With HSE06 hybrid DFT, we obtain for SmAgO2 (space group R-3m) (remark: without spin-orbit coupling) an n-type DOS effective mass m_d* at the HSE06 level of 0.63 m_0, an electron complexity factor (HSE06) of 1.1, a minimum eigenvalue of the electron effective mass tensor at the HSE06 level of 0.39 m_0, a m_e* (HSE06, heaviest direction) of 0.85 m_0, a smallest HSE06 direct gap between the first and second conduction bands near the band edge of 2.94 eV and an assured electron complexity factor (HSE06) of 1.1.

Calculations on AgZnGaTe3 (space group Cm) with HSE06 with spin-orbit coupling where it matters, at 300 K yield an n-type DOS effective mass m_d* at the HSE06 level of 0.11 m_0.

With HSE06 with spin-orbit coupling where it matters, at 300 K, we obtain for BaBi2O4 (space group C2/m) an n-type DOS effective mass m_d* at the HSE06 level of 1.04 m_0.

Calculations on InSn2I5 (space group I4/mcm) with HSE06 with spin-orbit coupling where it matters, at 300 K yield an n-type DOS effective mass m_d* at the HSE06 level of 0.89 m_0.

With HSE06 with spin-orbit coupling where it matters, at 300 K, we obtain for MgZn2Se3 (space group Cc) an n-type DOS effective mass m_d* at the HSE06 level of 0.16 m_0.

Calculations on ZrGe2O6 (space group P-31m) with HSE06 with spin-orbit coupling where it matters, at 300 K yield an n-type DOS effective mass m_d* at the HSE06 level of 3.68 m_0.

Calculations on tetragonal TlInTe2 with HSE06 with spin-orbit coupling where it matters, at 300 K yield an n-type DOS effective mass m_d* at the HSE06 level of 0.86 m_0.

Calculations on CdGa4As4S (space group R3m) with HSE06 with spin-orbit coupling where it matters, at 300 K yield an n-type DOS effective mass m_d* at the HSE06 level of 0.08 m_0.

With HSE06 with spin-orbit coupling where it matters, at 300 K, we obtain for Mg3WO6 (space group P21/c) (carriers: electrons) an n-type DOS effective mass m_d* at the HSE06 level of 2.55 m_0.

With HSE06 with spin-orbit coupling where it matters, at 300 K, we obtain for ZnGa4Sb4Te (space group R3m) (carriers: electrons) an n-type DOS effective mass m_d* at the HSE06 level of 0.11 m_0.

With HSE06 with spin-orbit coupling where it matters, at 300 K, we obtain for AgZn2GaS4 (space group I-42m) an n-type DOS effective mass m_d* at the HSE06 level of 0.20 m_0.

Calculations on orthorhombic NaTaO3 (space group Pnma) (carriers: electrons) with HSE06 with spin-orbit coupling where it matters, at 300 K yield an n-type DOS effective mass m_d* at the HSE06 level of 0.65 m_0.

With HSE06 with spin-orbit coupling where it matters, at 300 K, we obtain for wurtzite-derived MgGeN2 an n-type DOS effective mass m_d* at the HSE06 level of 0.26 m_0.

Calculations on CdIn2GeAs4 (space group I-42m) with HSE06 with spin-orbit coupling where it matters, at 300 K yield an n-type DOS effective mass m_d* at the HSE06 level of 0.03 m_0.

With HSE06 with spin-orbit coupling where it matters, at 300 K, we obtain for AgAlGeSe4 (space group I-4) (carriers: electrons) an n-type DOS effective mass m_d* at the HSE06 level of 0.64 m_0.

With HSE06 with spin-orbit coupling where it matters, at 300 K, we obtain for CuGa3As2Te2 (space group P-4m2) an n-type DOS effective mass m_d* at the HSE06 level of 0.12 m_0.

Calculations on ZnGa4As4S (space group R3m) (carriers: electrons) with HSE06 with spin-orbit coupling where it matters, at 300 K yield an n-type DOS effective mass m_d* at the HSE06 level of 0.09 m_0.

With HSE06 with spin-orbit coupling where it matters, at 300 K, we obtain for YWN2 (space group P-1) (carriers: electrons) an n-type DOS effective mass m_d* at the HSE06 level of 0.73 m_0.

With HSE06 with spin-orbit coupling where it matters, at 300 K, we obtain for Ag2HgGeS4 (space group Pc) (carriers: electrons) an n-type DOS effective mass m_d* at the HSE06 level of 0.17 m_0.

Calculations on FeSi-type RuSi with HSE06 with spin-orbit coupling where it matters, at 300 K yield an n-type DOS effective mass m_d* at the HSE06 level of 12.79 m_0.

With HSE06 with spin-orbit coupling where it matters, at 300 K, we obtain for CuInSnSe4 (space group I-4) an n-type DOS effective mass m_d* at the HSE06 level of 0.15 m_0.

Calculations on SrBi2O6 (space group P-31m) with HSE06 with spin-orbit coupling where it matters, at 300 K yield an n-type DOS effective mass m_d* at the HSE06 level of 0.42 m_0.

Calculations on Mg2SnSe4 (space group Pnma) with HSE06 with spin-orbit coupling where it matters, at 300 K yield an n-type DOS effective mass m_d* at the HSE06 level of 0.86 m_0.

Calculations on Ag2HgGeSeS3 (space group Cm) (carriers: electrons) with HSE06 with spin-orbit coupling where it matters, at 300 K yield an n-type DOS effective mass m_d* at the HSE06 level of 0.16 m_0.